| compound | space group | functional | magnetic moment [μB per atom] |
|---|---|---|---|
| monoclinic AgYBaO3 | C2/m, #12 | DFT (r2SCAN) | 0.00 |
| orthorhombic AgSrAsO4 | Cmcm, #63 | hybrid DFT (HSE06) | 0.00 |
| trigonal MgSr2H6 | P-3m1, #164 | r²SCAN+rVV10 | 0.00 |
| tetragonal MoNbGe4 | P4/mmm, #123 | DFT (r2SCAN) | 0.00 |
| cubic Pd2NaH | Fd-3m, #227 | DFT-PBEsol | 0.00 |
| antiferroelectric sodium cyanide | - | hybrid DFT (HSE06) | 0.00 |
| Na3As | P63/mmc | r²SCAN+rVV10 | 0.00 |
| rhombohedral TaLiN2 | R-3m, #166 | DFT (r2SCAN) | 0.00 |
| monoclinic Mo2NaSbO8 | C2, #5 | DFT (r2SCAN) | 0.00 |
| Fe3Pd2Zn | P-3m1 | DFT-PBE | 1.45 |
| Rb2NaTlCl4 | R-3m | r²SCAN+rVV10 | 0.00 |
| Lu2O2ICl | P4/nmm | rev-vdW-DF2 | 0.00 |